[HSE06 ΔSCF on r²SCAN+rVV10 geometries] Si3N4(10-10) (β phase, NH2: 4.5 nm⁻², NH: 4.5 nm⁻²), C atom (bonded to 2 H, C and Zn; one of 2 alike) of intact adsorbed ZnEt2, coverage 0.76 per nm² (remark: not checked against measurements): ΔEB(C 1s) vs. C bonded to 2 H, C and Zn in the free ZnEt2 molecule = -1.82 eV
[LAK on r²SCAN geometries] amorphous mixed oxide of indium, gallium and zinc in the atomic proportions 3:2:1, In atom (bonded to 5 O; 3.04 Å from the defect) at interstitial H (charge +1; as a hydroxyl; nearest metals In at 2.6 Å, In at 2.6 Å, Ga at 2.6 Å, Ga at 2.7 Å and In at 3.0 Å) (remark: such values missed their lab check, which had only other elements; a learned potential made the glass): C_Q(¹¹⁵In) = 229 MHz
[collision-limit rate theory on ωB97M-V//ωB97X-D3(BJ)] the gas-phase protolysis NiCl2 + (CH3)2NNH2 → Ni(CH3N(CH3)NH)Cl + HCl (remark: this method missed its lab check on rates; no saddle was found, and the real rate may be far lower; a ground state's spin is unsure; the pair may be trapped as a complex): upper bound on log10(k∞/cm³ molecule⁻¹ s⁻¹) at 100 °C = -15.3, upper bound on log10(k∞/cm³ molecule⁻¹ s⁻¹) at 200 °C = -14.0, upper bound on log10(k∞/cm³ molecule⁻¹ s⁻¹) at 300 °C = -13.1, upper bound on log10(k∞/cm³ molecule⁻¹ s⁻¹) at 400 °C = -12.5
[DFT-r2SCAN] B at the Σ19 (331)[1-10] symmetric tilt grain boundary in fcc Cu, substituting for Cu 0.9 Å from the boundary plane, one solute atom per 1.11 nm² (remark: this method missed its lab check): segregation energy relative to an interstitial site in bulk Cu (negative = favorable segregation) = -0.58 eV
[transition-state theory on RPBE//r²SCAN+rVV10] clean (11-20)-oriented AlN surface, reaction GaCl3(g) → GaCl2* + Cl* (dissociative adsorption; GaCl2 goes to the Al atom and Cl to the N atom) at two bonded surface atoms (bare Al and bare N), 1.07 nm² cell (remark: r2SCAN+rVV10 missed its lab check on barriers): log10 reaction rate (s⁻¹ per free site, from the gas, 1 Torr, 1100 °C) = -1.4, log10 reaction rate (s⁻¹ per free site, from the gas, 1 Torr, 1350 °C) = -0.9, log10 reaction rate (s⁻¹ per free site, from the gas, 1 Torr, 1600 °C) = -0.5, log10 k for the surface reaction of the adsorbed reactant (k in s⁻¹, 1100 °C) = 3.8, log10 k for the surface reaction of the adsorbed reactant (k in s⁻¹, 1350 °C) = 5.3, log10 k for the surface reaction of the adsorbed reactant (k in s⁻¹, 1600 °C) = 6.4
[PBE0-D3(BJ)/SMD//B3LYP-D4] aqueous cleavage of the Ge-O bond of GeH2(GeH3)-OH (a cluster model of germanium) by water, 3 further explicit waters, in pure water, associative path (remark: this method missed its lab check): Gibbs free energy of the reactant complex relative to the separated reactants at 25 °C = 10.3 kJ mol⁻¹, ΔG(INT) vs. separated reactants (adduct, 25 °C) = 97.1 kJ mol⁻¹, ΔG of the product complex vs. separated reactants (25 °C) = 12.6 kJ mol⁻¹
[DFT-PBEsol] rock-salt CaO with 4 Zn for Ca in 16 formula units, one quasi-random cell, stress-free, space group P1, pseudocubic axes a ≤ b ≤ c (remark: the same calculation in r2SCAN+rVV10 missed its lab check; functionals give different space groups): frequency of the soft mode polarized along a = 103 cm^-1, frequency of the soft mode polarized along b = 67 cm^-1, c-axis soft-mode frequency = 81 cm^-1, soft-mode fraction of the ionic dielectric constant along a = 0.14, soft-mode dielectric strength normalised to the sum over all polar phonons (E ∥ b) = 0.28, soft-mode share of the c-axis lattice permittivity = 0.13
[DFT-HSE06] V_O near the a-SiO2/β-Ga2O3(010) interface, 0.9 Å into the β-Ga2O3 from interface 1, at a site bonded to 3 Ga (remark: one site in one model; a metastable level; this method missed its lab check): vertical level above valence band of β-Ga2O3 (charge +1 to +2) = 1.26 eV, structural relaxation energy after vertical charging, q = +1 to q = +2 = 1.83 eV, configuration-coordinate difference ΔQ between the +2 and +1 charge states = 6.5 amu^½ Å
[optB86b-vdW on r²SCAN geometries] MoP (P-6m2), dissolved In, rich limits set by the pure elements or spontaneous vacancies, ignoring other compounds (remark: the same calculation in r2SCAN missed its lab check): Q (V_P mechanism, equilibrium, Mo-rich, from the most stable site) = 3.60 eV, Q (V_P mechanism, equilibrium, P-rich, from the most stable site) = 5.68 eV
[binary-encounter-Bethe (BEB) theory on G0W0 levels//ωB97X-D3(BJ)] gaseous IrClBr, name: bromochloroiridium (remark: not checked against measurements): total EI cross section (10 eV) = 0.0147 Å², total EI cross section (12 eV) = 0.527 Å², total EI cross section (15 eV) = 2.61 Å², total EI cross section (20 eV) = 6.01 Å², total EI cross section (30 eV) = 10.1 Å², total EI cross section (50 eV) = 13.1 Å²
[HSE06 on r²SCAN+rVV10 geometries] polar orthorhombic (Pca21) HfO2 with uncompensated vacancies on 3.12% of the O sites, (001) film at +2% biaxial strain, Hf32O62 cell, lowest unconstrained path found for polarization reversal in 32 formula units (remark: not checked against measurements; the path passes a structure below both polar states; the saddle is unconfirmed; its saddle is one of uniform reversal; a path that begins at a vacancy wasn't tried): ferroelectric switching barrier = 24.7 meV per formula unit
[DFT-PBEsol] Nb_3 on clean tetragonal W2N(001) (β-Mo2N structure), lowest form found, unreacted with the surface (remark: the same calculation in r2SCAN+rVV10 missed its lab check; rests on an intact structure that is metastable against reacting with the surface; the surface is metastable, as it has a lower form): binding energy per atom relative to isolated adatoms (positive = bound) = 0.47 eV, dissociation energy for loss of one atom as an isolated adatom = 0.91 eV, formation energy per atom relative to the bulk metal = 0.83 eV